DFT results

(10-10) Y3Sb2S surface (P-3m1), 10.8-Å-thick slab; PBEsol; density of states within about 0.2 eV of the Fermi energy 0.608 states/eV per atom
titanium iron platinum antimonide Ti2FePtSb2 (I-42d), (110) surface plane, 8.5-Å-thick slab; vdW-DF3-opt2 (remark: doubtful: it includes the strain energy of another functional's geometry); surface formation energy 1.77 J m-2
Mg-Zn-Al compound Mg2Zn2Al (P4/mbm); N12; average volume per atom 17.8 Å^3/atom
potassium bisulfide (KHS) (Pmc2_1); DD-r2SCANH; absorption edge at α = 10 μm⁻¹ 7.207 eV; R(589 nm) 3.825 %; real refractive index (589 nm) 1.486; extinction coefficient κ (λ = 589 nm) 0.000; real refractive index (193 nm) 1.780; extinction coefficient κ (λ = 193 nm) 0.067
lanthanum lutetium oxide (LaLuO3) (Pnma), Ba substitutional on La, 1 in every 8 substituted; PET-OMat-S (machine-learned potential); substitution energy 3.05 eV
hafnium tantalum selenide Hf3TaSe8, neutral Se monovacancy (site 4 of 4) in a sheet, 36-atom supercell, referenced to the pure elements; r2SCAN; formation energy E_f 2.98 eV
Cs-K-In compound CsK3In6 (I4mm); r2SCAN (remark: doubtful: it includes the strain energy of another functional's geometry); E_form -0.27 eV per atom
Ir-Au-Zn compound Ir2AuZn3 (C2/m), In substitutional on Zn (8-fold site), 1 in every 12 substituted; LDA (remark: doubtful: it includes the strain energy of another functional's geometry); substitution energy 0.87 eV
hafnium zirconium nitride HfZr2N3 (P2_1/m); HSE06; density of states within about 0.4 eV of the Fermi energy 0.267 states/eV per atom
Ca-Y-Rh compound CaY4Rh5 (P4/mmm); SevenNet-0 (machine-learned potential) (remark: without LO-TO splitting); highest optical phonon frequency at Γ 221 cm^-1
Co4Al3SiGe4 (I-42m); PET-OMat-S (machine-learned potential); polycrystalline shear modulus in the Voigt-Reuss-Hill approximation 43.00 GPa; Young's modulus E in the Hill approximation 115.7 GPa; maximum phonon frequency at Γ (simulation cell) 321.8 cm^-1; mixing enthalpy with respect to P4/nmm CoSiGe and P4/nmm CoAlGe -5.632 meV/atom; ν (Hill average) 0.345; v_L (polycrystal) 5.522 km/s
SnBi4S7 (P-3m1), As substituting for S (site 2 of 4), 1 in 21; TASK; total spin magnetic moment of the cell 1 Bohr magnetons; largest on-site spin moment 0.210 Bohr magnetons